Simulation summary

## Ga3 Ni1 Y2 (Cm)
DFT (r2SCAN) results
Ga 4p PDOS per atom integrated over occupied states: 2.3
centroid of the occupied Ga 4p PDOS (E_F = 0): -2.67 eV

## Al2 Cu1 Fe1 Pt2 Ti2 (P-4m2)
DFT (r2SCAN) results
Cu 3d PDOS per atom integrated over occupied states: 9.7
centroid of the occupied Cu 3d PDOS (E_F = 0): -3.52 eV
Al 3p PDOS per atom integrated over occupied states: 2.7
centroid of the occupied Al 3p PDOS (E_F = 0): -3.85 eV

## Ca2 Cu1 Zn7 (P-4m2)
DFT (r2SCAN) results
Cu 3d PDOS per atom integrated over occupied states: 9.8
centroid of the occupied Cu 3d PDOS (E_F = 0): -2.99 eV
Zn 3d PDOS per atom integrated over occupied states: 10
centroid of the occupied Zn 3d PDOS (E_F = 0): -7.48 eV

## Tl3VO4 (Imm2)
DFT (r2SCAN) results
O 2p PDOS per atom integrated over occupied states: 4.8
barycentre of the filled part of the O 2p band referenced to the valence band edge E_v: -2.42 eV

## RbMn(PO4)2 (P-1)
r2SCAN+U results
O 2p PDOS per atom integrated over occupied states: 4.9
barycentre of the filled part of the O 2p band referenced to the valence band edge E_v: -2.86 eV

## Cu4Al (I4/m)
DFT (r2SCAN) results
Cu 3d PDOS per atom integrated over occupied states: 9.8
centroid of the occupied Cu 3d PDOS (E_F = 0): -3.38 eV
Al 3p PDOS per atom integrated over occupied states: 2.8
centroid of the occupied Al 3p PDOS (E_F = 0): -4.14 eV

## C2 Cr1 Ga2 Ta3 (P3m1)
DFT (r2SCAN) results
Ta 5d PDOS per atom integrated over occupied states: 3.9
centroid of the occupied Ta 5d PDOS (E_F = 0): -3.65 eV
Cr 3d PDOS per atom integrated over occupied states: 5.0
centroid of the occupied Cr 3d PDOS (E_F = 0): -2.58 eV
Ga 4s PDOS per atom integrated over occupied states: 1.1
centroid of the occupied Ga 4s PDOS (E_F = 0): -6.71 eV

## Ta2FeAl3 (P63/mmc)
DFT (r2SCAN) results
Ta 5d PDOS per atom integrated over occupied states: 4.1
centroid of the occupied Ta 5d PDOS (E_F = 0): -2.07 eV
Fe 3d PDOS per atom integrated over occupied states: 6.8
centroid of the occupied Fe 3d PDOS (E_F = 0): -2.36 eV
Al 3p PDOS per atom integrated over occupied states: 2.4
centroid of the occupied Al 3p PDOS (E_F = 0): -3.94 eV

## Bi2 O6 V1 Zn1 (Cm)
r2SCAN+U results
Bi 6s PDOS per atom integrated over occupied states: 1.7
barycentre of the filled part of the Bi 6s band referenced to the valence band edge E_v: -9.29 eV
Bi 6p PDOS per atom integrated over occupied states: 1.4
barycentre of the filled part of the Bi 6p band referenced to the valence band edge E_v: -4.49 eV
Zn 3d PDOS per atom integrated over occupied states: 9.9
barycentre of the filled part of the Zn 3d band referenced to the valence band edge E_v: -5.36 eV

## B1 C1 Pr1 (P2_12_12_1)
DFT (r2SCAN) results
Pr 5d PDOS per atom integrated over occupied states: 1.9
centroid of the occupied Pr 5d PDOS (E_F = 0): -2.99 eV
B 2p PDOS per atom integrated over occupied states: 2.3
C 2p PDOS per atom integrated over occupied states: 3.3
centroid of the occupied C 2p PDOS (E_F = 0): -4.31 eV

## Zr3IrGa3 (Cmcm)
DFT (r2SCAN) results
Zr 4d PDOS per atom integrated over occupied states: 3.0
centroid of the occupied Zr 4d PDOS (E_F = 0): -1.83 eV
Ir 5d PDOS per atom integrated over occupied states: 7.9
centroid of the occupied Ir 5d PDOS (E_F = 0): -3.06 eV
Ga 4s PDOS per atom integrated over occupied states: 1.1
centroid of the occupied Ga 4s PDOS (E_F = 0): -7.14 eV

## Ac1 Bi1 La1 N1 (P4/nmm)
r2SCAN+rVV10 results
Ac 5f PDOS per atom integrated over occupied states: 0.4
barycentre of the filled part of the Ac 5f band referenced to the valence band edge E_v: -2.24 eV
Bi 6s PDOS per atom integrated over occupied states: 1.6
barycentre of the filled part of the Bi 6s band referenced to the valence band edge E_v: -10.00 eV
Bi 6p PDOS per atom integrated over occupied states: 3.7
barycentre of the filled part of the Bi 6p band referenced to the valence band edge E_v: -1.47 eV